DFT results

Formula  Space group  Functional  Conduction-band effective mass [mₑ]
Br12Cs4InSb  P4/mmm  r2SCAN+rVV10  0.56
CaH6LuNa  P-6  r²SCAN  1.10